1. monoclinic Ga3S7 (Cc): r2SCAN+rVV10 mass density 3.18 g cm⁻³, energy above the lowest-energy combination of other phases 71 meV/atom, cohesive energy per atom 3.60 eV per atom
2. Th2HfZr3Se6S6 (P-1): r2SCAN+rVV10 mass density 5.91 g cm⁻³, energy above the lowest-energy combination of other phases 154 meV/atom, cohesive energy per atom 5.70 eV per atom
3. monoclinic VZrTbO6 (C2/c): r²SCAN mass density 6.24 g cm⁻³, energy above the lowest-energy combination of other phases 73 meV/atom
4. monoclinic WO7N2 (P2_1): r2SCAN+rVV10 mass density 4.14 g cm⁻³, cohesive energy per atom 4.85 eV per atom